First-principles data

crystal  case  method  Hirshfeld atomic charge of the N with no bonds to H [e]  stockholder (Hirshfeld) charge on the NH group [e]
gaseous N2H⁺  singlet, cation of: diazenyl radical  ωB97X-D3(BJ)  0.34  0.67